Computed values

WTiLi2O6 (R3, #146) by a learned potential, harmonic, on a structure that the potential relaxed and DFT didn't → minimum optical mode frequency at Γ from a machine-learning force field (MLFF, imaginary modes negative) 153 cm⁻¹, highest Γ-point phonon frequency without LO-TO splitting (machine-learning potential) 933 cm⁻¹, phonon ω_min over cell-doubling q (ML potential, < 0 if imaginary) 98 cm⁻¹, largest imaginary phonon frequency from a machine-learning potential (given as negative, 0 if none) 0 cm⁻¹, highest phonon wavenumber calculated with a machine-learning force field 956 cm⁻¹, average phonon frequency from a machine-learning interatomic potential 397 cm⁻¹
Hf3In4 (P4/mbm) by a learned potential, harmonic, on a structure that the potential relaxed and DFT didn't → minimum optical mode frequency at Γ from a machine-learning force field (MLFF, imaginary modes negative) 21 cm⁻¹, highest Γ-point phonon frequency without LO-TO splitting (machine-learning potential) 185 cm⁻¹, phonon ω_min over cell-doubling q (ML potential, < 0 if imaginary) -56 cm⁻¹, largest imaginary phonon frequency from a machine-learning potential (given as negative, 0 if none) -56 cm⁻¹, highest phonon wavenumber calculated with a machine-learning force field 185 cm⁻¹
NiIr3Be2 (Cmcm), element: Ni by a learned potential, harmonic, on a structure that the potential relaxed and DFT didn't → minimum optical mode frequency at Γ from a machine-learning force field (MLFF, imaginary modes negative) 80 cm⁻¹, highest Γ-point phonon frequency without LO-TO splitting (machine-learning potential) 468 cm⁻¹, phonon ω_min over cell-doubling q (ML potential, < 0 if imaginary) 51 cm⁻¹, largest imaginary phonon frequency from a machine-learning potential (given as negative, 0 if none) 0 cm⁻¹, highest phonon wavenumber calculated with a machine-learning force field 471 cm⁻¹, average phonon frequency from a machine-learning interatomic potential 252 cm⁻¹
LiSr2NTe (P4/mmm), element: Sr by PET-MAD, harmonic (on a structure that the potential relaxed and DFT didn't) → minimum optical mode frequency at Γ from a machine-learning force field (MLFF, imaginary modes negative) 84 cm⁻¹, highest Γ-point phonon frequency without LO-TO splitting (machine-learning potential) 353 cm⁻¹, phonon ω_min over cell-doubling q (ML potential, < 0 if imaginary) 43 cm⁻¹, largest imaginary phonon frequency from a machine-learning potential (given as negative, 0 if none) 0 cm⁻¹, highest phonon wavenumber calculated with a machine-learning force field 461 cm⁻¹, average phonon frequency from a machine-learning interatomic potential 190 cm⁻¹
Ga2SrTe4 (I422, #97), element: Sr by PET-MAD, harmonic (on a structure that the potential relaxed and DFT didn't) → minimum optical mode frequency at Γ from a machine-learning force field (MLFF, imaginary modes negative) 45 cm⁻¹, highest Γ-point phonon frequency without LO-TO splitting (machine-learning potential) 233 cm⁻¹, phonon ω_min over cell-doubling q (ML potential, < 0 if imaginary) 33 cm⁻¹, largest imaginary phonon frequency from a machine-learning potential (given as negative, 0 if none) 0 cm⁻¹, highest phonon wavenumber calculated with a machine-learning force field 237 cm⁻¹, average phonon frequency from a machine-learning interatomic potential 113 cm⁻¹
MoO3·H2O (Cmc21, #36) by a learned potential, harmonic, on a structure that the potential relaxed and DFT didn't → minimum optical mode frequency at Γ from a machine-learning force field (MLFF, imaginary modes negative) -45 cm⁻¹, highest Γ-point phonon frequency without LO-TO splitting (machine-learning potential) 3624 cm⁻¹, phonon ω_min over cell-doubling q (ML potential, < 0 if imaginary) -44 cm⁻¹, largest imaginary phonon frequency from a machine-learning potential (given as negative, 0 if none) -45 cm⁻¹, highest phonon wavenumber calculated with a machine-learning force field 3674 cm⁻¹
Ir2SnSe3 (Pm, #6), element: Sn by a learned potential, harmonic, on a structure that the potential relaxed and DFT didn't → minimum optical mode frequency at Γ from a machine-learning force field (MLFF, imaginary modes negative) 93 cm⁻¹, highest Γ-point phonon frequency without LO-TO splitting (machine-learning potential) 276 cm⁻¹, phonon ω_min over cell-doubling q (ML potential, < 0 if imaginary) 57 cm⁻¹, largest imaginary phonon frequency from a machine-learning potential (given as negative, 0 if none) 0 cm⁻¹, highest phonon wavenumber calculated with a machine-learning force field 276 cm⁻¹, average phonon frequency from a machine-learning interatomic potential 173 cm⁻¹
Be3NiCo2 (Cmcm, #63), element: Ni by a learned potential, harmonic, on a structure that the potential relaxed and DFT didn't → minimum optical mode frequency at Γ from a machine-learning force field (MLFF, imaginary modes negative) 148 cm⁻¹, highest Γ-point phonon frequency without LO-TO splitting (machine-learning potential) 518 cm⁻¹, phonon ω_min over cell-doubling q (ML potential, < 0 if imaginary) 103 cm⁻¹, largest imaginary phonon frequency from a machine-learning potential (given as negative, 0 if none) 0 cm⁻¹, highest phonon wavenumber calculated with a machine-learning force field 522 cm⁻¹, average phonon frequency from a machine-learning interatomic potential 356 cm⁻¹